Computed values

BEEF-vdW gives BaGa3Al4 (space group P4/mmm) (remark: doubtful) a density of states within about 0.4 eV of the Fermi energy of 0.265 states/eV per atom. r2SCAN+rVV10 gives the Cr3Si4(110) surface (space group I4/mmm) (4.3-Å-thick slab) a γ_surf of 2.0 J/m^2. TASK predicts that iron indium sulfide (FeIn2S4) (space group I-42m) has a net magnetization of 0.6 μB per atom. rVV10 predicts that Si substituting for As (site 1 of 4) in anorpiment (arsenic trisulfide) (on 1 of 16 sublattice sites) has an a-axis lattice constant of 5.920 Å, a unit cell dimension b of 8.722 Å, a length of lattice vector c of 10.18 Å, a mean dopant-site bond length (CN = 3) of 2.173 Å and a relative change in volume per atom of -0.336 %. SevenNet-0+D3(BJ) (machine-learned potential) gives a neutral Sn vacancy (next to 6 Se) in ZrSn2SSe5 (space group Cm) (27-atom cell, from the pure elements) (remark: doubtful: the cell, or its vacuum, may be too small for this result) a defect formation enthalpy ΔH_f of 2.7 eV. PBEsol predicts that SnGePb3Si3 (space group Cm) has a mean atomic volume of 29 Å³ per atom. PBEsol predicts that PdPt2CoNi (space group P4mm) has an a-axis lattice constant of 2.679 Å, a length of lattice vector c of 18.43 Å, a mass density of 15.42 g/cm^3, an avg. NN distance r_NN of 2.608 Å and an average distance between Pt and its 8 nearest neighbours of 2.623 Å. PET-MAD-S 1.6 (machine-learned potential) gives Na2HgGeS4 (space group Fmm2) a mean atomic volume of 25 Å³ per atom. HSE06 gives N substituting for B in Mg2Sc2Ir4B (space group I4/mmm) (on 1 of 4 sublattice sites) a density of states within about 0.4 eV of the Fermi energy of 0.171 states/eV per atom. HSE06 gives Cl substituting for O (6-fold site) in SrCu2O3 (space group Cmmm) (on 1 of 18 sublattice sites) a density of states within about 0.4 eV of the Fermi energy of 0.251 states/eV per atom. HSE06 predicts that Nb substituting for V in VMo3 (space group Fm-3m) (1 in 8) has a density of states within about 0.4 eV of the Fermi energy of 0.414 states/eV per atom. r2SCAN gives the BaVSn2F8(110) surface (space group P-1) (10.4-Å-thick slab) a maximum spin magnetic moment on a single atom of 2.388 μB.